{"compound": "4H-SiC(0001) with one OH on every top-layer Si atom", "system": "ordered monolayer of the aminosilane C16H21NSi (O-H* + R-SiMe2(NMe2) → O-SiMe2R* + HNMe2, R = biphenyl-4-yl)", "method": "optB88-vdW on rev-vdW-DF2 geometries", "remark": "this kind of calculation missed its lab check; on the hexagonally stacked one of this polytype's two terraces; at one density or more, the reference surface relaxed to a lower form", "packing density with the lowest energy per molecule among 2.04, 2.44 and 3.05 [molecules/nm²]": 2.04}
{"compound": "bare Al(111)", "system": "ordered monolayer of the alcohol C4H10O (R-OH → RO* + ½ H2, R = butyl)", "method": "BEEF-vdW on rev-vdW-DF2 geometries", "remark": "this kind of calculation missed its lab check", "packing density with the lowest energy per molecule among 3.63, 4.15 and 4.84 [molecules/nm²]": 3.63}
{"compound": "bare tetragonal SrTiO3(001), SrO-ended", "system": "ordered monolayer of the thiol C4H10S (R-SH → RS* + H*, R = butyl, H* on a surface anion)", "method": "r²SCAN+rVV10 on rev-vdW-DF2 geometries", "remark": "this kind of calculation missed its lab check; at one density or more, protons moved, so the layer isn't quite the equation's product", "coverage Γ with the lowest energy per adsorbed molecule (3.3 or 4.95) [molecules/nm²]": 3.30}
{"compound": "bare (10-10) surface of AlN", "system": "ordered monolayer of the thiol C10H5F17S (R-SH → RS* + H*, R = 1H,1H,2H,2H-perfluorodecyl, H* on a surface anion)", "method": "rev-vdW-DF2", "remark": "this kind of calculation missed its lab check; at one density or more, a packing with broken molecules is lower, so the layer may not last", "packing density with the lowest energy per molecule among 2.16, 2.59 and 3.24 [molecules/nm²]": 2.16}